When wurtzite GaN co-doped with Ca (8.33% of cation sites) and Sn (8.33% of cation sites) (stress-free, one quasi-random Ga40Ca4Sn4N48 cell) is calculated with r2SCAN+rVV10, the mean in-plane Born effective charge of Ga (plane normal to c) is 2.66 e, the mean Z*∥(Ga), parallel to c is 2.77 e, the mean in-plane Born effective charge of Ca (plane normal to c) is 2.17 e, the mean Z*∥(Ca), parallel to c is 2.32 e, the mean in-plane Born effective charge of Sn (plane normal to c) is 3.27 e and the mean Z*∥(Sn), parallel to c is 3.55 e. We ran harmonic transition-state theory on optB88-vdW//rev-vdW-DF2 on CCHC(O)CHCCHC* dissociation into CCHCCHCO* and CHC* on Ru(0001) (remark: the same calculation in rev-vdW-DF2 missed its lab check on barriers) and found that its log₁₀ of the forward rate constant kf (s⁻¹) at 200 °C is 1.5, its log₁₀ of the forward rate constant kf (s⁻¹) at 300 °C is 3.6, its log₁₀ of the forward rate constant kf (s⁻¹) at 400 °C is 5.1 and its log10 of the reverse rate constant in s⁻¹ at 300 °C, per site at unit coverages is 3.8. When gaseous Si(NMe2)2(OH) (name: bis(dimethylamido)(hydroxo)silicon) is calculated with B2GP-PLYP-D3(BJ)//ωB97X-D3(BJ) (remark: not checked against measurements), the ionization energy without geometry relaxation is 6.80 eV, the adiabatic ionization energy is 5.33 eV, the vertical EA is 0.26 eV, the adiabatic electron affinity Eea is 0.99 eV and the vertical photodetachment energy of the anion is 1.84 eV. When an O atom (bonded to 1 In, 1 Ga and 2 Zn at 1.87 to 2.15 Å) in amorphous In-Ga-Zn oxide (In:Ga:Zn = 2:1:3) (defect-free, quenched sample 2) is calculated with r2SCAN with semicore states (remark: such values missed their lab check; a learned potential made the glass), the ¹⁷O quadrupolar coupling constant C_Q is 2.18 MHz.